Simulation summary

We ran r²SCAN ΔSCF on the Al_Ga-V_Ga associate in indium gallium zinc oxide (P2/m) (Ga and Zn ordered in rows, charge -3, atom: O with 1 Al at 1.73 Å and 2 Zn at 1.88 to 2.01 Å, 1.7 Å from the defect) (remark: such values missed their lab check) and found that its core-level O 1s binding-energy shift (relative to the same site in the perfect crystal) is -2.22 eV, its core-level O 1s binding-energy shift (relative to the mean over O's sites in the perfect crystal) is -1.95 eV, its initial-state part of the O 1s shift (relative to the same site in the perfect crystal) is -2.50 eV and its final-state (screening) part of the O 1s shift (relative to the same site in the perfect crystal) is 0.28 eV.